First-principles data

crystal  case  method  remark  lowest principal static k-value  intermediate principal static dielectric constant  largest principal component of the total (electronic + ionic) static dielectric tensor
rutile-structured TiO2 with Ti-site C substitution (1 in 16 f.u.)  stress-free, space group Cm, the ideal rutile cell's axes a ≤ b, single domain at 0 K and fixed strain  PBEsol  the same calculation in r2SCAN+rVV10 missed its lab check; a very soft mode makes the permittivity uncertain along one axis; functionals disagree over twofold along one direction; the cell is polar, so this may be a frozen ferroelectric's response; undoped rutile TiO2 comes out much too soft  167  221  760